Task: estimate the DFT (r2SCAN) result for the (100) facet of Hf4MoGe3 (I4/mcm) (t_film = 10.4 Å).
Answer: electronic DOS in a window of about ±0.2 eV centered on the Fermi energy 0.894 states/eV per atom